Crystal & System & Functional & Remark & Fermi contact term of the ¹¹⁹Sn hyperfine interaction [MHz] & Axial component b of the tin-119 hyperfine tensor (A∥ = A_iso + 2b) [MHz] \\
\hline
rutile SnO₂ & defect pair of Ga on the Sn site and Zn on the Sn site, charge -2, spin 1/2, about Cs symmetry, nucleus: Sn with 6 O at 2.05 to 2.09 Å, 3.63 Å from the atom with the most spin & r2SCAN on HSE06 geometries & the isotropic part lacks core polarization & 21.9 & -0.42 \\